DFT results

Q: What does r²SCAN give for the bound H–vacancy pair, with the vacancy on the Si site, in Ti5Si3 (P63/mcm, #193) (H coordinated by 3 Ti)?
A: The H LVM energy (lowest of 3 modes, fixed host) is 85 meV, the energy quantum of the second-highest of the three localised hydrogen vibrations with the host held fixed is 147 meV and the vibrational quantum hν of H in a rigid host (stiffest of three modes) is 149 meV.